When the gas-phase reaction between ScCl3 and SiCl2 yielding the insertion product Sc(SiCl3)Cl2 is calculated with ωB97X-D3(BJ), the Hirshfeld charge on the Sc in the product is 0.49 e and the Hirshfeld charge on the Si in the product is 0.21 e.